Simulation summary

| Crystal | Case | Functional | Remark | Quadrupole coupling C_Q of ¹⁷O [MHz] |
|---|---|---|---|---|
| a-InGaZnO4 at a low density of 5.24 g/cm³ | O atom (bonded to 2 Ga and 1 Zn; 3.15 Å from the defect) at an O vacancy (charge 0; the missing O was bonded to 2 Ga and 1 Zn; nearest metals Ga at 1.5 Å, Ga at 1.6 Å, Zn at 1.9 Å, Zn at 3.1 Å and Ga at 3.7 Å) | HSE06 on r2SCAN geometries | such values missed their lab check; a learned potential made the glass | 4.28 |